First-principles data

evGW0@PBEsol predicts that CsKMg2BiSb (No. 39) (on the lattice of RbKMg2BiSb) has a computed lowest direct band-gap energy E_dir of 1.366 eV.